hybrid DFT (HSE06) gives near-interfacial V_O defect with one N atom added, a-HfO2 on a-In3GaZn2O8 (depth in a-In3GaZn2O8 = 0.5 Å, relative to interface 1) (remark: one site in one model; a metastable level; the glass itself may hold the carrier; the passivant doesn't stay bonded at the defect; includes a wider rearrangement of the stack; its depth differs with its charge; this method missed its lab check) a (+5/+4) charge transition level above the VBM of amorphous In3GaZn2O8 of 2.03 eV.